First-principles data

[GGA-PBEsol] Zn₅Se₃Te₂ (C2/m, no. 12): E_form = -0.31 eV/atom
[EV93] rock-salt BaO (Fm-3m, no. 225), (001)-plane biaxial strain: +2.4%: mean electronic dielectric constant ε_∞ = 3.988, directionally averaged long-wavelength refractive index = 1.997, extraordinary minus ordinary refractive index = 0.033; vs experiment: unstrained BaO (Fm-3m): refractive index 1.98 (at 589.3 nm, 293 K); unstrained BaO (rocksalt, Fm-3m): electronic permittivity 3.83
[DFT-LDA] ScAgZn₂ (Fm-3m, no. 225): density of states within about 0.2 eV of the Fermi energy = 0.354 states/eV per atom, average v_F = 5.981 10⁵ m/s
[DFT-LDA] Sr₃BaS₄ (Cmmm, no. 65): volume per atom = 27.3 A^3/atom
[HSEsol] Ag₂In₂SeTe₃ (C2, no. 5): θ_D from the mean sound velocity = 172.2 K
[DD-RSH-CAM+SOC] Fr₄Au₄Se₃S (Imm2, no. 44), under an applied pressure of 4.5 GPa: calculated energy band gap = 2.89 eV
[WC] Nb₅Mo₃C₄ (Cm, no. 8): density of states within about 0.4 eV of the Fermi energy = 0.444 states/eV per atom
[r²SCAN] alpha-PbO2-type SnO₂ (Pbcn, no. 60), (001)-plane biaxial strain: +2.4%: ε_s = 12.3; vs experiment: unstrained SnO2 (P42/mnm): static permittivity 13 (298 K)